amorphous In-Zn-O with In:Zn = 1:3, Zn atom (bonded to 4 O at 1.96 to 2.04 Å) (the higher in coupling of 2 such), defect-free, melt-quenched sample 6 by r²SCAN with semicore states (remark: such values missed their lab check; a learned potential made the glass) → electric quadrupole interaction constant C_Q(⁶⁷Zn) 11.3 MHz
amorphous In-Ga-Zn oxide (In:Ga:Zn = 2:1:3), Zn atom (bonded to 4 O; 2.42 Å from the defect) at an O vacancy (charge +2; the missing O was bonded to 2 Ga and 2 Zn; nearest metals Ga at 2.1 Å, Zn at 2.2 Å, Zn at 2.4 Å, Ga at 2.4 Å and Zn at 3.2 Å) by HSE06 on r²SCAN geometries (remark: such values missed their lab check; a learned potential made the glass) → electric quadrupole interaction constant C_Q(⁶⁷Zn) -22.4 MHz
amorphous In-Zn-O with In:Zn = 1:5, Zn atom (bonded to 4 O; 3.99 Å from the defect) at an O vacancy (charge 0; the missing O was bonded to 4 Zn; nearest metals Zn at 1.6 Å, Zn at 1.7 Å, Zn at 1.8 Å, Zn at 2.0 Å and Zn at 3.4 Å) by LAK on r²SCAN geometries (remark: such values missed their lab check; a learned potential made the glass) → electric quadrupole interaction constant C_Q(⁶⁷Zn) -22.4 MHz
amorphous Ga-Zn-O with Ga:Zn = 1:1, Zn atom (bonded to 4 O; 3.24 Å from the defect) at an O vacancy holding one H (charge -1; as H on metal; the missing O was bonded to 2 Ga and 2 Zn; nearest metals Ga at 1.7 Å, Zn at 2.1 Å, Ga at 2.3 Å, Zn at 2.4 Å and Zn at 2.8 Å) by HSE06 on r²SCAN geometries (remark: such values missed their lab check; a learned potential made the glass; it may ionize in a larger cell; metals trap two of the electrons; the sign means little, as η is near 1) → electric quadrupole interaction constant C_Q(⁶⁷Zn) -11.6 MHz
amorphous Ga-Zn-O with Ga:Zn = 1:5, Zn atom (bonded to 4 O; 3.50 Å from the defect) at interstitial H (charge +1; as a hydroxyl; nearest metals Zn at 2.3 Å, Zn at 2.5 Å, Zn at 2.5 Å, Zn at 2.6 Å and Zn at 2.7 Å) by DFT (r2SCAN) (remark: such values missed their lab check; a learned potential made the glass) → electric quadrupole interaction constant C_Q(⁶⁷Zn) -21.4 MHz, quadrupole asymmetry parameter η 0.87
amorphous 1:1:2 indium-gallium-zinc oxide, Zn atom (with a share of the trapped electrons; neighbours O at 1.96, 2.01 and 2.10 Å; nearest metal In at 2.75 Å; 1.94 Å from the defect) at an O vacancy with one H 4.3 Å away (charge -1; as H on metal; the missing O was bonded to 2 In and 2 Zn; the metals nearest to the vacant site are In at 1.7 Å, Zn at 1.9 Å, Zn at 2.0 Å, Zn at 2.6 Å and Zn at 3.3 Å) by HSE06 on r²SCAN geometries (remark: such values missed their lab check; a learned potential made the glass; it may ionize in a larger cell; metals trap two of the electrons, and in HSE06 such forms are almost never as stable as charge +1; includes a lasting rearrangement of the glass) → electric quadrupole interaction constant C_Q(⁶⁷Zn) 14.0 MHz, quadrupole asymmetry parameter η 0.73
amorphous Ga-Zn-O with Ga:Zn = 1:2, Zn atom (bonded to 4 O; 3.63 Å from the defect) at an O vacancy (charge +2; the missing O was bonded to 1 Ga and 2 Zn; nearest metals Zn at 2.3 Å, Zn at 2.6 Å, Ga at 2.9 Å, Zn at 3.1 Å and Zn at 3.1 Å) by DFT (r2SCAN) (remark: such values missed their lab check; a learned potential made the glass; the sign means little, as η is near 1) → electric quadrupole interaction constant C_Q(⁶⁷Zn) -27.3 MHz, quadrupole asymmetry parameter η 0.93
amorphous Ga-Zn-O with Ga:Zn = 2:1, Zn atom (bonded to 4 O; 3.82 Å from the defect) at an O vacancy (charge 0; the missing O was bonded to 3 Ga; nearest metals Ga at 1.4 Å, Ga at 1.6 Å, Ga at 2.0 Å, Zn at 3.4 Å and Ga at 3.5 Å) by HSE06 on r²SCAN geometries (remark: such values missed their lab check; a learned potential made the glass) → electric quadrupole interaction constant C_Q(⁶⁷Zn) -33.7 MHz
amorphous 1:1:4 indium-gallium-zinc oxide, Zn atom (bonded to 4 O; 3.79 Å from the defect) at an O vacancy holding one H (charge -1; as H on metal; the missing O was bonded to 1 In and 2 Zn; nearest metals Zn at 1.6 Å, Zn at 1.8 Å, In at 1.8 Å, In at 2.8 Å and Zn at 2.8 Å) by LAK on r²SCAN geometries (remark: such values missed their lab check; a learned potential made the glass; metals trap two of the electrons, and in HSE06 such forms are almost never as stable as charge +1) → electric quadrupole interaction constant C_Q(⁶⁷Zn) 25.4 MHz
amorphous In-Zn-O with In:Zn = 1:2, Zn atom (bonded to 4 O at 1.90 to 2.06 Å) (the higher in coupling of 2 such), defect-free, melt-quenched sample 5 by LAK on r²SCAN geometries (remark: such values missed their lab check; a learned potential made the glass) → electric quadrupole interaction constant C_Q(⁶⁷Zn) 23.6 MHz
amorphous In-Ga-Zn oxide (In:Ga:Zn = 5:1:6), Zn atom (bonded to 4 O; 3.66 Å from the defect) at an O vacancy with one H 2.5 Å away (charge -1; as H on metal; the missing O was bonded to 3 In; the metals nearest to the vacant site are In at 1.9 Å, In at 2.2 Å, In at 2.4 Å, In at 2.5 Å and Ga at 3.6 Å) by LAK on r²SCAN geometries (remark: such values missed their lab check; a learned potential made the glass; it may ionize in a larger cell; metals trap two of the electrons, and in HSE06 such forms are almost never as stable as charge +1; includes a lasting rearrangement of the glass) → electric quadrupole interaction constant C_Q(⁶⁷Zn) 14.8 MHz
amorphous In-Ga-Zn oxide (In:Ga:Zn = 2:1:2), Zn atom (bonded to 4 O; 3.04 Å from the defect) at an O vacancy holding one H (charge -1; as H on metal; the missing O was bonded to 1 In, 1 Ga and 1 Zn; nearest metals Ga at 1.5 Å, Zn at 1.9 Å, In at 2.0 Å, Zn at 3.4 Å and Zn at 3.7 Å) by DFT (r2SCAN) (remark: such values missed their lab check; a learned potential made the glass; it may ionize in a larger cell; metals trap two of the electrons, and in HSE06 such forms are almost never as stable as charge +1) → electric quadrupole interaction constant C_Q(⁶⁷Zn) 15.1 MHz, quadrupole asymmetry parameter η 0.43
amorphous 1:3:6 indium-gallium-zinc oxide, Zn atom (bonded to 4 O; 3.85 Å from the defect) at interstitial H (charge +1; as a hydroxyl; nearest metals Zn at 2.5 Å, Zn at 2.5 Å, Zn at 2.6 Å, Ga at 3.1 Å and In at 3.6 Å) by DFT (r2SCAN) (remark: such values missed their lab check; a learned potential made the glass; includes a lasting rearrangement of the glass) → electric quadrupole interaction constant C_Q(⁶⁷Zn) 21.6 MHz, quadrupole asymmetry parameter η 0.05